DFT results

r²SCAN gives a Ga atom (bonded to 5 O; 2.37 Å from the defect) at interstitial H (charge +1; as a hydroxyl; nearest metals Ga at 2.4 Å, Ga at 2.7 Å, In at 2.7 Å, Zn at 2.8 Å and Ga at 2.9 Å) in a-In–Ga–Zn–O with cation ratio In:Ga:Zn = 2:3:1 (remark: not checked against measurements; a learned potential made the glass; without the cell's charged background, about 0.2 eV higher per unit of positive charge; with the core hole its sign may differ) an initial-state Ga 1s core-level binding energy shift relative to the Ga average in the defect-free film of -0.23 eV and an initial-state Ga 1s core-level binding energy shift relative to the same atom in the defect-free structure of 0.24 eV.

r²SCAN gives a Ga atom (bonded to 5 O; 3.26 Å from the defect) at interstitial H (charge +1; as a hydroxyl; nearest metals Ga at 2.3 Å, Ga at 2.4 Å, Ga at 2.4 Å, Ga at 2.8 Å and Ga at 3.0 Å) in am-Ga2O3 (remark: not checked against measurements; a learned potential made the glass; without the cell's charged background, about 0.2 eV higher per unit of positive charge; with the core hole its sign may differ) an initial-state Ga 1s core-level binding energy shift relative to the Ga average in the defect-free film of 0.25 eV and an initial-state Ga 1s core-level binding energy shift relative to the same atom in the defect-free structure of 0.17 eV.

r²SCAN gives a Ga atom (bonded to 4 O; 3.91 Å from the defect) at interstitial H (charge +1; as a hydroxyl; nearest metals Zn at 2.2 Å, In at 2.6 Å, Ga at 2.7 Å, In at 2.8 Å and Ga at 2.9 Å) in am-InGaZnO4 (remark: not checked against measurements; a learned potential made the glass; without the cell's charged background, about 0.2 eV higher per unit of positive charge; with the core hole its sign may differ) an initial-state Ga 1s core-level binding energy shift relative to the Ga average in the defect-free film of 0.26 eV and an initial-state Ga 1s core-level binding energy shift relative to the same atom in the defect-free structure of -0.07 eV.

r²SCAN predicts that a Ga atom (bonded to 4 O; 3.56 Å from the defect) at an O vacancy (charge 0; the missing O was bonded to 3 In; nearest metals In at 1.8 Å, In at 1.8 Å, In at 2.1 Å, Ga at 3.6 Å and Zn at 3.7 Å) in a-In–Ga–Zn–O with cation ratio In:Ga:Zn = 3:1:2 (remark: not checked against measurements; a learned potential made the glass; with the core hole its sign may differ) has an initial-state Ga 1s core-level binding energy shift relative to the Ga average in the defect-free film of -0.10 eV and an initial-state Ga 1s core-level binding energy shift relative to the same atom in the defect-free structure of -0.05 eV.

r²SCAN predicts that a Ga atom (bonded to 4 O; 2.89 Å from the defect) at interstitial H (charge -1; as H on metal; nearest metals Ga at 1.6 Å, Zn at 1.8 Å, Ga at 2.9 Å, Ga at 3.2 Å and Zn at 3.2 Å) in non-crystalline Ga-Zn oxide of metal composition Ga:Zn = 2:1 (remark: not checked against measurements; a learned potential made the glass; usually not the lowest form at this charge; includes a lasting rearrangement of the glass; without the cell's charged background, about 0.2 eV higher per unit of positive charge; with the core hole its sign may differ) has an initial-state Ga 1s core-level binding energy shift relative to the Ga average in the defect-free film of 0.30 eV and an initial-state Ga 1s core-level binding energy shift relative to the same atom in the defect-free structure of -0.04 eV.

r²SCAN gives a Ga atom (bonded to 4 O; 3.98 Å from the defect) at an O vacancy (charge +2; the missing O was bonded to 1 In, 1 Ga and 1 Zn; nearest metals In at 2.3 Å, Zn at 2.5 Å, Ga at 2.7 Å, In at 3.4 Å and In at 3.5 Å) in a-In–Ga–Zn–O with cation ratio In:Ga:Zn = 1:1:4 (remark: not checked against measurements; a learned potential made the glass; without the cell's charged background, about 0.2 eV higher per unit of positive charge; with the core hole its sign may differ) an initial-state Ga 1s core-level binding energy shift relative to the Ga average in the defect-free film of 0.42 eV and an initial-state Ga 1s core-level binding energy shift relative to the same atom in the defect-free structure of 0.00 eV.

r²SCAN predicts that a Ga atom (neighbours O at 1.88, 1.90, 1.92 and 1.96 Å; H at 1.79 Å; nearest metal In at 3.11 Å; 1.79 Å from the defect) at an O vacancy holding one H (charge +1; as H on metal; the missing O was bonded to 2 In, 1 Ga and 1 Zn; nearest metals Ga at 2.0 Å, Zn at 2.2 Å, In at 2.4 Å, In at 2.6 Å and In at 2.8 Å) in a-In–Ga–Zn–O with cation ratio In:Ga:Zn = 4:1:1 (remark: not checked against measurements; a learned potential made the glass; without the cell's charged background, about 0.2 eV higher per unit of positive charge; with the core hole its sign may differ) has an initial-state Ga 1s core-level binding energy shift relative to the Ga average in the defect-free film of 0.14 eV and an initial-state Ga 1s core-level binding energy shift relative to the same atom in the defect-free structure of 0.26 eV.

r²SCAN predicts that a Ga atom (bonded to 3 O; to 4 O without the defect; 2.52 Å from the defect) at an O vacancy (charge +2; the missing O was bonded to 2 Ga and 2 Zn; nearest metals Ga at 2.5 Å, Zn at 2.6 Å, Zn at 3.0 Å, Ga at 3.1 Å and Zn at 3.1 Å) in amorphous Ga-Zn oxide (Ga:Zn = 1:1) (remark: not checked against measurements; a learned potential made the glass; without the cell's charged background, about 0.2 eV higher per unit of positive charge; with the core hole its sign may differ) has an initial-state Ga 1s core-level binding energy shift relative to the Ga average in the defect-free film of 0.68 eV and an initial-state Ga 1s core-level binding energy shift relative to the same atom in the defect-free structure of 0.65 eV.

r²SCAN gives a Ga atom (bonded to 4 O; 3.89 Å from the defect) at an O vacancy holding one H (charge -1; as H on metal; the missing O was bonded to 3 Ga; nearest metals Ga at 1.4 Å, Zn at 2.0 Å, Ga at 2.3 Å, Zn at 3.0 Å and Ga at 3.2 Å) in amorphous In-Ga-Zn oxide (In:Ga:Zn = 1:2:1) (remark: not checked against measurements; a learned potential made the glass; metals trap two of the electrons, and in HSE06 such forms are almost never as stable as charge +1; without the cell's charged background, about 0.2 eV higher per unit of positive charge; with the core hole its sign may differ) an initial-state Ga 1s core-level binding energy shift relative to the Ga average in the defect-free film of 0.10 eV and an initial-state Ga 1s core-level binding energy shift relative to the same atom in the defect-free structure of 0.28 eV.

r²SCAN gives a Ga atom (bonded to 4 O; 2.91 Å from the defect) at an O vacancy holding one H (charge +1; as H on metal; the missing O was bonded to 1 In and 3 Ga; nearest metals Ga at 2.0 Å, In at 2.3 Å, Ga at 2.4 Å, Ga at 2.9 Å and In at 3.6 Å) in amorphous In-Ga oxide (In:Ga = 1:5) (remark: not checked against measurements; a learned potential made the glass; without the cell's charged background, about 0.2 eV higher per unit of positive charge; with the core hole its sign may differ) an initial-state Ga 1s core-level binding energy shift relative to the Ga average in the defect-free film of 0.50 eV and an initial-state Ga 1s core-level binding energy shift relative to the same atom in the defect-free structure of 0.00 eV.

r²SCAN predicts that a Ga atom (bonded to 4 O; 2.64 Å from the defect) at an O vacancy holding two H (charge 0; as two H on metals; the missing O was bonded to 2 Ga and 1 Zn; nearest metals Ga at 1.7 Å, Zn at 2.0 Å, Ga at 2.0 Å, Ga at 3.1 Å and In at 3.4 Å) in a-In–Ga–Zn–O with cation ratio In:Ga:Zn = 1:3:2 (remark: not checked against measurements; a learned potential made the glass; with the core hole its sign may differ) has an initial-state Ga 1s core-level binding energy shift relative to the Ga average in the defect-free film of -0.04 eV and an initial-state Ga 1s core-level binding energy shift relative to the same atom in the defect-free structure of 0.05 eV.

r²SCAN predicts that a Ga atom (bonded to 4 O; 2.56 Å from the defect) at interstitial H (charge -1; as a hydroxyl; nearest metals Zn at 2.4 Å, Zn at 2.5 Å, Zn at 2.6 Å, Ga at 2.6 Å and Zn at 3.0 Å) in a-In–Ga–Zn–O with cation ratio In:Ga:Zn = 1:3:6 (remark: not checked against measurements; a learned potential made the glass; metals trap two of the electrons, and in HSE06 such forms are almost never as stable as charge +1; includes a lasting rearrangement of the glass; without the cell's charged background, about 0.2 eV higher per unit of positive charge; with the core hole its sign may differ) has an initial-state Ga 1s core-level binding energy shift relative to the Ga average in the defect-free film of 0.44 eV and an initial-state Ga 1s core-level binding energy shift relative to the same atom in the defect-free structure of 0.60 eV.